Q: What does r2SCAN give for Ge2SnC3 in P3m1?
A: The E_form is 0.64 eV per atom.

Task: estimate the PBEsol result for LiLaCdAs2 in Pmmm, no. 47 (at a pressure of 5 GPa) (remark: doubtful).
Answer: DOS within ~0.2 eV of E_F 0.319 states/eV per atom

Task: estimate the PBE result for cubic Heusler Mn3Ge (remark: doubtful).
Answer: computed energy band gap 0.00 eV
In experiments on Mn3Ge (phase not stated), the band gap is 0 eV (a metal, no gap).

Q: What does SevenNet-0 (machine-learned potential) give for PbTi2SnO6 in P4/mmm, no. 123 (remark: without LO-TO splitting)?
A: The highest phonon wavenumber at q = 0 (without LO–TO splitting) is 663 1/cm.